Compound, Symmetry, Case, Functional, Result
C1 Ir1 Pd1 Y2, P4/mmm, -, r2SCAN, density of states within about 0.4 eV of the Fermi energy 0.385 states/eV per atom
Cu3 Ir1 Mg4, P4/mmm, -, TPSS, density of states within about 0.4 eV of the Fermi energy 0.377 states/eV per atom
Ti5V3C4, Cm, "neutral C vacancy (site 1 of 4), 36-atom cell", r2SCAN, density of states within about 0.4 eV of the Fermi energy 0.746 states/eV per atom
ZrFe5Ga7, C2, -, rMS-RPBEl, density of states within about 0.4 eV of the Fermi energy 0.502 states/eV per atom; spin polarization near the Fermi level -17.10 %; highest spin magnetic moment among all atomic sites 2.477 μB
ordered ScHf0.75Zr0.25N2, R-3m, "neutral V_Sc center (site 2 of 2), supercell size: 32 atoms", r2SCAN, density of states within about 0.4 eV of the Fermi energy 0.183 states/eV per atom
Ag1 Sc2 Zr2, I4/mmm, "neutral V_Ag center, supercell size: 25 atoms", r2SCAN, density of states within about 0.4 eV of the Fermi energy 1.259 states/eV per atom
Au1 Co1 Sn2, P-3m1, "Ru_Co center, 1-in-9 replacement", r2SCAN, density of states within about 0.4 eV of the Fermi energy 0.553 states/eV per atom
Sc5 Si3, P63/mcm, "In_Sc center (8-fold site), 1-in-30 replacement", HSEsol, density of states within about 0.4 eV of the Fermi energy 0.428 states/eV per atom
Y6Ge2BiTe3, C2/m, "neutral Bi-on-Te antisite (site 1 of 2), 36-atom cell", BEEF-vdW, density of states within about 0.4 eV of the Fermi energy 0.216 states/eV per atom
Ca2ZnNBi, P4/mmm, -, TM, density of states within about 0.4 eV of the Fermi energy 0.131 states/eV per atom
Mg5PdAl, P4/mmm, "Sn substituting for Mg (14-fold site), 1 in 20", HSE06, density of states within about 0.4 eV of the Fermi energy 0.292 states/eV per atom
Zr2Cu2P3, P-1, "Sb substituting for P (next to 4 Cu and 3 Zr), 1 in 12", HISS, density of states within about 0.4 eV of the Fermi energy 0.268 states/eV per atom
In1 Sn3 Te4, P4/mmm, -, r2SCAN, density of states within about 0.4 eV of the Fermi energy 0.240 states/eV per atom
Co6 Fe5 Si1, Immm, -, HSE06, density of states within about 0.4 eV of the Fermi energy 0.118 states/eV per atom; spin polarization near the Fermi level 84.70 %; highest spin magnetic moment among all atomic sites 3.336 μB
Al1 Cu6 Mg1, P-6m2, -, HSE03, density of states within about 0.4 eV of the Fermi energy 0.253 states/eV per atom
Au1 C2 Sb1 Ti4, P-6m2, "neutral Au_Sb center, supercell size: 32 atoms", TM, density of states within about 0.4 eV of the Fermi energy 0.616 states/eV per atom